When titanium replacing hafnium in ScHfZr$_6$ (Amm2) (site fraction 1/4) is calculated with DFT (r2SCAN), the lattice constant a is 5.112 Å, the lattice constant b is 6.489 Å, the lattice constant c is 11.21 Å, the mean distance from the doped site to its 12 nearest neighbours is 3.175 Å and the change in volume per atom is -0.649 %. When a 2D form of ScHCl (R$\bar{3}$m) (number of layers: 1) is calculated with r2SCAN+D3(BJ), the cleavage energy is 0.28 J/m². We ran DFT (PBEsol) on Pb substituting for Ta in Ta3Sn (Pm-3n) (1 in 24) and found that its substitution energy is 1.61 eV. When a neutral aluminum-on-arsenic antisite defect in Al$_4$PAs$_2$Sb (Amm2) (supercell of 32 atoms) is calculated with hybrid DFT (HSE06), the calculated widest gap near the Fermi level is 0.251 eV and the calculated gap between filled and empty levels is 0.251 eV. When Bi substituting for Sc in rock-salt ScSe (Fm-3m) (1 in 16) is calculated with DFT (r2SCAN) (remark: doubtful: it includes the strain energy of another functional's geometry), the substitution energy is 5.59 eV. When a neutral copper-site vacancy (site 3 of 3) in Ni$_4$Cu$_3$Al (Pmm2) (supercell size: 32 atoms, reference: pure elements) is calculated with DFT (PBEsol), the defect formation energy is 1.54 eV. We ran hybrid DFT (HSE06) on a neutral aluminum-on-platinum antisite defect in Ti$_2$PtAl$_3$ (P6$_3$/mmc) (supercell size: 36 atoms, reference: pure elements) (remark: doubtful: it includes the strain energy of another functional's geometry) and found that its defect formation energy is 2.75 eV. When MgCdSeTe (R3m) is calculated with DFT-LDA, the calculated widest gap near the Fermi level is 0.953 eV and the calculated gap between filled and empty levels is 0.953 eV. We ran DFT (r2SCAN) on NbVMo$_2$ (Fm$\bar{3}$m) and found that its calculated band gap is 0.00 eV. When the (001) Ca$_3$InN$_3$ surface (Cmcm) (5.0 Å thick layer) is calculated with DFT (PBEsol), the calculated band gap is 0.55 eV. When Cu substituting for Zn in ZnSiN2 (I-42d) (1 in 10) is calculated with SOGGA11, the net spin moment of the cell is 1.001 μB and the largest spin moment on one atom is 0.500 μB. When a (0001) film of Au2Ag3 (about 12 Å thick ({111} on the underlying cubic axes), with Li for the outermost Ag) is calculated with TASK, the work function is 3.58 eV.